- bare Ru(0001), reaction Ta(NtBu)(NMe2)3 → C10H26N4Ta* + H* (by C-H scission; Ta(NtBu)(NMe2)3 = (tert-butylimido)tris(dimethylamido)tantalum), 1.01 nm² cell: optB88-vdW//r2SCAN+rVV10 (remark: not checked against measurements) reaction energy with the products still adsorbed, referenced to the separated reactants -3.63 eV